DFT results

[r2SCAN meta-GGA] Y8SiSe4S3 (R-3m): mean Bader charge (Y) = 1.72 e, mean Bader charge (Si) = -2.30 e, mean Bader charge (Se) = -1.55 e, mean Bader charge (S) = -1.75 e